Computed values

| formula | symmetry | case | functional | result | measured |
|---|---|---|---|---|---|
| wurtzite gallium(III) phosphide(11-20) | P63mc | slab thickness = 3.8 Å | RPBE+D3 | E_vac − E_VBM 5.74 eV | GaP (F-43m): ionisation energy = 6.05 eV |
| ordered Hf0.75Zr0.25Se2 | - | freestanding sheet | r2SCAN meta-GGA | CBM depth below vacuum 5.00 eV | - |